Crystal & Symmetry & Theory & Result \\
\hline
Mg$_4$Au$_3$ & R$\bar{3}$m & r2SCAN meta-GGA & closest Mg–Au contact distance 2.72 Å \\
YMgIrPd & F$\bar{4}$3m & r2SCAN meta-GGA & closest Mg–Ir contact distance 2.87 Å; closest Y–Ir contact distance 2.87 Å; closest Y–Pd contact distance 2.87 Å \\
Sc3Ni2Cu & P4/mmm & r2SCAN meta-GGA & closest Sc–Ni contact distance 2.73 Å; closest Sc–Cu contact distance 2.80 Å \\
Sr$_2$Ag$_2$AsP & P$\bar{6}$m2 & r2SCAN meta-GGA & closest Ag–As contact distance 2.58 Å; closest Ag–P contact distance 2.58 Å; closest Sr–Ag contact distance 3.30 Å \\
C$_{12}$H$_{28}$O$_4$P$_2$PtS$_4$ & P$\bar{1}$ & r²SCAN+rVV10 & closest H–C contact distance 1.09 Å; closest C–O contact distance 1.47 Å; closest P–O contact distance 1.58 Å; closest P–S contact distance 2.02 Å; closest Pt–S contact distance 2.34 Å \\
Ce(PO$_4$)Cl & C2/m & r2SCAN meta-GGA & closest P–O contact distance 1.52 Å; closest Ce–O contact distance 2.21 Å; closest Ce–Cl contact distance 2.75 Å \\
Cs$_6$H$_5$F & C2/m & r²SCAN+rVV10 & closest Cs–F contact distance 3.01 Å; closest Cs–H contact distance 3.10 Å \\
monoclinic O10RaSi3Y2 & No. 11 & r2SCAN meta-GGA & closest Si–O contact distance 1.60 Å; closest Y–O contact distance 2.20 Å; closest Ra–O contact distance 2.79 Å \\
Rb4Cd3SnCl12 & Im-3m & r²SCAN+rVV10 & closest Cd–Cl contact distance 2.55 Å; closest Sn–Cl contact distance 2.71 Å; closest Rb–Cl contact distance 3.72 Å \\
SrCuNiF$_6$ & C2 & r²SCAN+U & closest Cu–F contact distance 1.94 Å; closest Ni–F contact distance 1.97 Å; closest Sr–F contact distance 2.40 Å \\
Y$_6$IrAg$_5$ & Cmmm & r2SCAN meta-GGA & closest Y–Ir contact distance 2.99 Å; closest Y–Ag contact distance 3.04 Å \\
Ce4MgTi3O12 & P-1 & r²SCAN+U & closest Ti–O contact distance 1.96 Å; closest Mg–O contact distance 2.05 Å; closest Ce–O contact distance 2.36 Å \\
C$_8$H$_{16}$MnN$_6$O$_8$ & P2$_1$/c & r²SCAN+rVV10 & closest O–H contact distance 0.98 Å; closest N–H contact distance 1.01 Å; closest C–N contact distance 1.16 Å; closest C–O contact distance 1.27 Å; shortest C–C bond length 1.39 Å; closest Mn–N contact distance 2.16 Å \\
RbNaTa$_2$O$_6$ & P4/mmm & r2SCAN meta-GGA & closest Ta–O contact distance 1.96 Å; closest Na–O contact distance 2.77 Å; closest Rb–O contact distance 2.82 Å \\
Ca$_2$Ir$_{12}$Si$_7$ & P$\bar{6}$ & r2SCAN meta-GGA & closest Ir–Si contact distance 2.28 Å; closest Ca–Si contact distance 3.00 Å \\
C$_{15}$H$_{19}$NO$_3$S & P$\bar{1}$ & r²SCAN+rVV10 & closest H–N contact distance 1.02 Å; closest C–H contact distance 1.08 Å; closest C–O contact distance 1.21 Å; shortest C–C bond length 1.39 Å; closest C–N contact distance 1.46 Å; closest C–S contact distance 1.80 Å \\
La$_4$As$_3$Se & I4/mmm & r²SCAN+rVV10 & closest La–As contact distance 3.03 Å; closest La–Se contact distance 3.07 Å \\
RaAlSi$_4$O$_3$N$_5$ & Cmc2$_1$ & r2SCAN meta-GGA & closest Si–O contact distance 1.61 Å; closest Si–N contact distance 1.64 Å; closest Al–O contact distance 1.76 Å; closest Ra–O contact distance 2.88 Å \\
KMgAuSe2 & Cmme & r²SCAN+rVV10 & closest Au–Se contact distance 2.43 Å; closest Mg–Se contact distance 2.61 Å; closest K–Se contact distance 3.38 Å \\
Eu$_2$FeSbO$_7$ & Imma & r²SCAN+U & closest Sb–O contact distance 1.97 Å; closest Fe–O contact distance 2.02 Å; closest Eu–O contact distance 2.22 Å \\
MgRhSb & Pnma & r2SCAN meta-GGA & closest Rh–Sb contact distance 2.62 Å; closest Mg–Rh contact distance 2.75 Å \\
SrCaMg$_6$ & Amm2 & r2SCAN meta-GGA & shortest Mg–Mg bond length 3.11 Å; closest Ca–Mg contact distance 3.44 Å; closest Sr–Mg contact distance 3.45 Å \\
Y$_2$Pt$_4$Ge$_3$Si & P$\bar{4}$m2 & r2SCAN meta-GGA & closest Pt–Ge contact distance 2.44 Å; closest Pt–Si contact distance 2.44 Å; closest Y–Ge contact distance 3.24 Å \\
Ta$_4$NbRh$_5$ & P4/mmm & r2SCAN meta-GGA & closest Ta–Rh contact distance 2.76 Å; closest Nb–Rh contact distance 2.80 Å \\
TiMoF$_6$ & C2/m & r²SCAN+U & closest Ti–F contact distance 1.93 Å; closest Mo–F contact distance 2.05 Å \\
Mg$_2$Al$_3$Ge & R$\bar{3}$m & r2SCAN meta-GGA & closest Al–Ge contact distance 2.67 Å; closest Mg–Al contact distance 3.14 Å \\
Au$_3$AlSn & C2/m & r2SCAN meta-GGA & closest Au–Al contact distance 2.51 Å; closest Au–Sn contact distance 2.79 Å \\
YMg$_2$Sn$_3$ & Cmmm & r2SCAN meta-GGA & closest Mg–Sn contact distance 3.13 Å; closest Y–Sn contact distance 3.19 Å \\
BaSr$_2$Au & R$\bar{3}$m & r2SCAN meta-GGA & closest Sr–Au contact distance 3.13 Å; shortest Ba–Ba bond length 4.52 Å \\
MnPd$_3$As$_2$ & P$\bar{1}$ & r2SCAN meta-GGA & closest Pd–As contact distance 2.50 Å; closest Mn–As contact distance 2.52 Å \\
K$_2$MgPuSe$_4$ & P2/m & r²SCAN+rVV10 & closest Mg–Se contact distance 2.79 Å; closest Pu–Se contact distance 2.79 Å; closest K–Se contact distance 3.25 Å \\
MnCu5Zn8 & C2 & r2SCAN meta-GGA & shortest Cu–Cu bond length 2.43 Å; closest Cu–Zn contact distance 2.45 Å; shortest Zn–Zn bond length 2.48 Å; closest Mn–Cu contact distance 2.55 Å \\